DD-PBE0 on HSE06 geometries predicts that a Be-for-Si substitution in 4H-SiC (4H polytype, charge -1, spin 1/2, on the hexagonal site of Si, about Cs symmetry, nucleus: Be with 3 C at 1.82 to 1.83 Å, part of the defect, 2.29 Å from the atom with the most spin) has an isotropic ⁹Be hyperfine coupling a of 1.48 MHz, an axial ⁹Be hyperfine coupling b (A∥ = a + 2b) of -1.31 MHz, a quadrupole coupling eQVzz/h of ⁹Be of 1.66 MHz and a net spin on the atom (in its Voronoi cell) of 0.052 electrons.